Calculated properties

With r2SCAN+rVV10, we obtain for an unsupported 10-cation-layer (111) slab cleaved from ferroelectric o-HfO2 (Pca21) (polar c axis, F⁻ adsorption on the positive face and F-for-O substitution on the negative face, 1 of each per 45 Å² surface cell) (remark: not checked against measurements) an avg. F bond length (F CN = 2, negative polar face) of 2.16 Å, a mean atoms-in-molecules (AIM) charge per F atom bonded to 2 cations at the negative (P−) polar face of -0.78 e, an avg. O bond length (O CN = 2, negative polar face) of 1.99 Å, a mean atoms-in-molecules (AIM) charge per O atom bonded to 2 cations at the negative (P−) polar face of -1.26 e, an avg. O bond length (O CN = 3, negative polar face) of 2.14 Å and a mean atoms-in-molecules (AIM) charge per O atom bonded to 3 cations at the negative (P−) polar face of -1.33 e.